[r2SCAN meta-GGA] O₂₀Sn₇Ti₃ (space group Cmmm, No. 65), (010) slab: ionization potential = 7.71 eV
[r2SCAN meta-GGA] GaInS₂Se (space group Cmc2₁, No. 36), (010) slab: ionization potential = 6.78 eV
[r²SCAN+rVV10] Ag2MgSiS4 (space group I-42m), (001) surface: ionization potential = 5.23 eV
[r2SCAN meta-GGA] Cl₄Na₂Sr (space group Cmcm, No. 63), (011) slab: ionization potential = 7.34 eV